Computed values

| Compound | Space group | Theory | Result | experiment |
|---|---|---|---|---|
| orthorhombic scandium tungstate | - | r2SCAN with the gap of HSE06, with independent particles | extinction coefficient κ of the film at a wavelength of 193 nm 0.58; Re(ñ) of the film at 193 nm 2.65 | - |
| InO | I4/mmm | HSE06 hybrid DFT | calculated electronic band gap 1.64 eV | - |
| Ag2HfTe3 | C2/m | r2SCAN with spin-orbit coupling | E_inv (r2SCAN, negative for inverted bands) 0.74 eV | - |
| chalcopyrite CuGaTe2 | I-42d | r2SCAN+rVV10 | κ_ph,a (300 K, r2SCAN BTE) 13.17 W/(m K); phonon thermal conductivity along b at 300 K from r²SCAN Boltzmann transport calculations 13.17 W/(m K); lattice contribution to the c-axis thermal conductivity at 300 K from Boltzmann transport theory at the r2SCAN level 13.16 W/(m K); phonon mean free path at 50% cumulative lattice thermal conductivity at 300 K (BTE, r2SCAN) 192.6 nm; direction-averaged phonon thermal conductivity of the isotopically pure crystal at 300 K from the Boltzmann transport equation with r2SCAN 13.44 W/(m K); Γ_4ph/Γ_total of heat-carrying phonons at 300 K (r2SCAN, BTE) 15.8 % | thermal conductivity 0.064 W/(cm K) (chalcopyrite) |